r2SCAN meta-GGA gives CsLi3Zn2Se4 (#164) a net magnetic moment of 0.00 μB/atom.
GGA-PBE gives TmAu3 (Cmcm) (remark: 4f moments left out) a net magnetic moment of 0.00 μB/atom.